Simulation summary

Q: What does DFT-r2SCAN give for the (110) surface of CrCo5Al4 [P4/mmm] (4.0 Å film) (remark: doubtful)?
A: The workfunction is 4.42 eV.

Task: estimate the SG4 result for the (100) face of Ca<sub>6</sub>ZnGa [I4/mmm] (film thickness 13.1 Å).
Answer: workfunction 2.90 eV

Task: estimate the rVV10 result for the (110) face of L21 ScCu<sub>2</sub>Al (film thickness 8.7 Å).
Answer: workfunction 4.07 eV

Q: What does DFT-r2SCAN give for the (100) face of Fe<sub>3</sub>Al<sub>2</sub>B<sub>2</sub> [Cmmm] (film thickness 4.3 Å) (remark: doubtful)?
A: The workfunction is 4.31 eV.

Task: estimate the optB88-vdW result for a two-dimensional structure of WSnS<sub>2</sub>Te<sub>2</sub> [Cm] (N = 3 layers) (remark: doubtful).
Answer: workfunction 5.57 eV

Q: What does HISS give for the (110) face of Sc<sub>5</sub>Ru<sub>4</sub>Rh [P4/mmm] (film thickness 4.5 Å)?
A: The workfunction is 3.42 eV.

Task: estimate the MS-PBEl result for a slab cut parallel to the (010) plane of Ca<sub>6</sub>Pd<sub>5</sub>Ag (thickness ≈ 15 Å, indexed as {110} in the underlying cubic cell).
Answer: workfunction 2.69 eV

Q: What does DFT-HSE06 give for the (10-10) surface of Zr6RuIn [R-3] (9.3 Å film)?
A: The workfunction is 3.66 eV.

Task: estimate the DFT-PBEsol result for the (010) face of Ti<sub>2</sub>Nb<sub>3</sub>N<sub>5</sub> [C2/m] (film thickness 6.5 Å).
Answer: workfunction 3.05 eV

Task: estimate the DFT-HSE06 result for a slab cut parallel to the (101) plane of Ti<sub>2</sub>Pd (t ≈ 12 Å, outermost Ti atoms replaced with Mg).
Answer: workfunction 3.28 eV

Task: estimate the r2SCAN+rVV10 result for the (010) surface of TiTaW2 [Imm2] (6.8 Å film).
Answer: workfunction 4.87 eV

Q: What does HSE12s give for the (001) face of Ag<sub>4</sub>Al<sub>3</sub> [C2/m] (film thickness 13.0 Å)?
A: The workfunction is 3.89 eV.

Q: What does DFT-HSE06 give for the (10-10) face of Ca<sub>3</sub>Au<sub>2</sub>AgIn<sub>3</sub> [P-62m] (film thickness 20.5 Å)?
A: The workfunction is 3.20 eV.

Task: estimate the optPBE-vdW result for the (110) surface of Ti2MoFe [P4/mmm] (4.3 Å film).
Answer: workfunction 4.23 eV

Task: estimate the r2SCAN+rVV10 result for the (001) face of Co<sub>4</sub>AgSe<sub>8</sub> [F-43m] (film thickness 14.9 Å).
Answer: workfunction 5.50 eV

Task: estimate the MS-PBEl result for a slab cut parallel to the (010) plane of SrLa<sub>5</sub>Ag<sub>6</sub> (~8 Å thick ({110} of the parent cubic lattice), outermost Ag replaced by Au).
Answer: workfunction 2.68 eV

Q: What does r2SCAN+SOC give for the (10-10) surface of LaScPd2Ga2 [P-3m1] (7.7 Å film)?
A: The workfunction is 3.70 eV.

Task: estimate the DFT-PBEsol result for the (100) face of TiRhSi [Pnma] (film thickness 12.4 Å).
Answer: workfunction 3.49 eV

Q: What does HSE12s give for the (110) face of La<sub>8</sub>PtAu<sub>2</sub> [C2/m] (film thickness 15.0 Å)?
A: The workfunction is 2.75 eV.

Q: What does DFT-PBEsol give for the (101) face of Nb<sub>3</sub>Pd<sub>2</sub> [I4/mmm] (film thickness 11.0 Å)?
A: The workfunction is 4.36 eV.

Task: estimate the DFT-HSE06 result for the (100) face of Pd<sub>3</sub>S [Cmcm] (film thickness 7.3 Å).
Answer: workfunction 4.21 eV

Task: estimate the DFT-PBEsol result for monoclinic RuTl2Cl2Br4(110) [C2/m] (t_film = 11.3 Å).
Answer: workfunction 5.84 eV

Task: estimate the DFT-PBEsol result for the (10-11) face of Ti<sub>4</sub>In<sub>3</sub> [P6<sub>3</sub>/m] (film thickness 7.8 Å).
Answer: workfunction 4.01 eV

Task: estimate the HSEsol result for a two-dimensional structure of NbPtS<sub>2</sub>Se<sub>2</sub> [Pm] (N = 5 layers) (remark: doubtful).
Answer: workfunction 5.17 eV

Task: estimate the DFT (LDA) result for the (110) face of MgHfIr<sub>2</sub> [P4/mmm] (film thickness 4.5 Å).
Answer: workfunction 4.27 eV

Task: estimate the DFT-r2SCAN result for a (100) film of Fe5Pt5Pd2 (about 12 Å thick (on the ordered crystal's own axes)).
Answer: workfunction 4.66 eV

Task: estimate the DFT-PBEsol result for the neutral point defect V<sub>Se</sub> (site 1 of 3) in a sheet of ordered ZrSe<sub>1.5</sub>Te<sub>0.5</sub> (periodic cell with 36 atoms) (remark: doubtful).
Answer: workfunction 4.83 eV

Task: estimate the DFT-r2SCAN result for the (10-10) face of W<sub>2</sub>Co<sub>3</sub>Ni<sub>3</sub> [R32] (film thickness 9.7 Å).
Answer: workfunction 4.71 eV

Q: What does DFT-HSE06 give for the (100) face of IrB [Cmcm] (film thickness 10.1 Å)?
A: The workfunction is 4.99 eV.

Q: What does BLYP give for the (110) face of RuNi<sub>4</sub> [I4/m] (film thickness 11.9 Å)?
A: The workfunction is 4.41 eV.

Task: estimate the DFT-r2SCAN result for the (311) face of fcc Ir [Fm-3m] (film thickness 13.9 Å).
Answer: workfunction 5.30 eV
Measurements on Ir (fcc, Fm-3m) find a work function of 5.27 eV.

Task: estimate the r2SCAN+D3(BJ) result for the (110) surface of MgZrZn2 [Fm-3m] (11.5 Å film).
Answer: workfunction 4.38 eV